Cu₂Mg(PO₄)₂ (P1̄, No. 2)
functional: r²SCAN+U
net magnetic moment: 0.0 μB/atom

Pb4Ti2Sb2O13 (Imm2)
functional: r²SCAN+rVV10
net magnetic moment: 0.0 μB/atom

Ni3Sn-type LaAl3 (P63/mmc)
functional: DFT-r2SCAN
net magnetic moment: 0.0 μB/atom

SbTeSe (C2/m, No. 12)
functional: r²SCAN+rVV10
net magnetic moment: 0.0 μB/atom

Sc3Ni2Ir (P-3m1)
functional: DFT-r2SCAN
net magnetic moment: 0.0 μB/atom

SrIBr₂ (C2/m, No. 12)
functional: r²SCAN+rVV10
net magnetic moment: 0.0 μB/atom

Ca₃AsN (Pnma, No. 62)
functional: r²SCAN+rVV10
net magnetic moment: 0.0 μB/atom

Cs₃LiPb₄ (Cmcm, No. 63)
functional: DFT-r2SCAN
net magnetic moment: 0.0 μB/atom